Computed values

orthorhombic Fe5 Pt4 Rh1 (#47)
functional: r²SCAN
Fe 3d electron count per atom (filled states): 6.5
centre of gravity of the occupied Fe 3d states with respect to the Fermi energy: -3.86 eV
Rh 4d electron count per atom (filled states): 8.4
centre of gravity of the occupied Rh 4d states with respect to the Fermi energy: -2.96 eV
Pt 5d electron count per atom (filled states): 9.0
centre of gravity of the occupied Pt 5d states with respect to the Fermi energy: -4.16 eV